BAlSb2 [R3m]
functional: LDA
formation enthalpy: 0.29 eV per atom

ZrTiO4 [I-4m2]
functional: PBE
formation enthalpy: -3.23 eV per atom
expt.: ZrTiO4 (Pbcn): formation enthalpy = -2024.1 kJ/mol (298 K)

WMoSeSTe2, 2D form
functional: PBEsol
remark: doubtful: it includes the strain energy of another functional's geometry
formation enthalpy: -0.44 eV per atom

Ni2PdSb4 [C2/m]
functional: WC
formation enthalpy: -0.14 eV per atom